Computed values

At the ωB97X-D3(BJ) level, the transition state of the gas-phase ligand exchange Cu(acac)2 + SiH(CH3)3 → CuH(acac) + Si(CH3)3(OC(CH3)(CHC(CH3)(O))) (doublet path; acac: acetylacetonate) shows a Cu-O distance (breaking bond) of 1.99 Å, a Cu-O Mayer bond order (breaking bond) of 0.51, a Si-H distance (breaking bond) of 1.67 Å, a Si-H Mayer bond order (breaking bond) of 0.47, a Cu-H distance (forming bond) of 1.61 Å and a Cu-H Mayer bond order (forming bond) of 0.47.

According to transition-state theory on RPBE//r2SCAN+rVV10, the reaction O-H* + VOCl3 → O-VCl3(OH)* (addition across a double bond) on OH-terminated α-cristobalite SiO2(101), 4.9 single SiOH/nm² (1.63 nm² cell) (remark: not checked against measurements; a lower path may exist) has a log10 of the rate of crossing the barrier in s⁻¹ (from the gas at 1 Torr, per free site, 100 °C) of -21.1, a log10 of the rate of crossing the barrier in s⁻¹ (from the gas at 1 Torr, per free site, 200 °C) of -16.7, a log10 of the rate of crossing the barrier in s⁻¹ (from the gas at 1 Torr, per free site, 300 °C) of -13.8 and a log10 of the rate of crossing the barrier in s⁻¹ (from the gas at 1 Torr, per free site, 400 °C) of -11.7.

According to LAK on r2SCAN geometries, an O atom (bonded to 2 Ga and 1 Zn; 3.94 Å from the defect) at an O vacancy holding one H (charge -1; as H on metal; the missing O was bonded to 1 In and 2 Ga; nearest metals In at 1.7 Å, Ga at 1.9 Å, Ga at 1.9 Å, Ga at 3.2 Å and Ga at 3.6 Å) in amorphous oxide with a metal composition of In:Ga:Zn = 1:4:1 (remark: such values missed their lab check; a learned potential made the glass; metals trap two of the electrons, and in HSE06 such forms are almost never as stable as charge +1; the sign means little, as η is near 1) has a quadrupole coupling C_Q of ¹⁷O of -4.59 MHz.

At the PBEsol ΔSCF on r2SCAN+rVV10 geometries level, a surface Al atom (bonded to 4 N; level with the adsorbate-free surface's top heavy atom) beside reacted F2 (split into 2 × F (on Al)) on bare AlN(10-10) (coverage 1.08 per nm²) (remark: its lab check passed, but had no case like this; other products may be lower) shows a core-level Al 2p3/2 binding-energy shift (relative to the substrate's own line) of 0.31 eV.

At the harmonic transition-state theory on RPBE//rev-vdW-DF2 level, the reaction Rh(MeCp)(chd)* → Rh(cyclo[C(CH2)CHCHCHCH])(chd)* + H* on Rh(211) precovered with 1.7 (MeCp) per nm² (1.78 nm² cell, chd: 1,3-cyclohexadiene) (remark: an adsorbed state may be short-lived; the layer has a lower arrangement that the search missed; may be too fast, as any rise to the separated fragments isn't counted; the reactant is unbound in this method, so this means little) shows a log10 of the forward rate constant in s⁻¹ (200 °C) of 7.5, a log10 of the forward rate constant in s⁻¹ (300 °C) of 8.4 and a log10 of the forward rate constant in s⁻¹ (400 °C) of 9.1.

At the HISS level, carbon substituting for oxygen together with added hydrogen near the amorphous Al2O3/amorphous InGaZn4O7 interface (6.6 Å into the amorphous InGaZn4O7 from interface 1) (remark: one site in one model; the glass itself may hold the carrier; the passivant doesn't stay bonded at the defect; includes a wider rearrangement of the stack; an unsure charge correction; its depth differs with its charge; the same calculation in HSE06 missed its lab check) shows a transition level above valence band of amorphous InGaZn4O7 (+5/+3) of 2.82 eV.

According to LAK ΔSCF on r2SCAN geometries, an O atom (neighbours Ga at 1.85 Å (which has 4 O), Ga at 2.02 Å (4 O), Ga at 2.06 Å (5 O), Ga at 2.13 Å (6 O)) in amorphous gallium zinc oxide with an atomic Ga:Zn ratio of 5:1 (defect-free, quenched sample 8) (remark: not checked against measurements; a learned potential made the glass) has a core-level O 1s binding-energy shift (relative to its element's mean in the defect-free film) of 0.44 eV.

According to r²SCAN, a Fe_N center in CNTi2 (No. 141) (an ordered alloy) (remark: not checked against measurements) has a solution energy (against bulk Fe and N2) of 7.49 eV.